Compound; Space group; Method; Result
Rh4IrCo5La2; C2/m, no. 12; DFT-PBEsol; "Ir–neighbour distance averaged over the 8 closest atoms 2.596 Å; Co–neighbour distance averaged over the 8 closest atoms 2.528 Å"
Cu2RhIr3Sc6; Cm, no. 8; DFT (r2SCAN); "Ir–neighbour distance averaged over the 8 closest atoms 2.789 Å; Rh–neighbour distance averaged over the 8 closest atoms 2.792 Å"